* MnTiTaO₆ in P4₂nm: r2SCAN+U ab-plane effective electron mass 15 m_e, electron effective mass along the c axis 16 m_e
* TaNbZn4 in F-43m: DFT (r2SCAN) formation energy per atom -0.19 eV per atom
* AuZn6Ga2 in Immm: DFT (r2SCAN) computed energy gap including spin-orbit interaction 0.00 eV
* Mg6AuGa2 in Immm: DFT (r2SCAN) average volume per atom 22.2 Å3/atom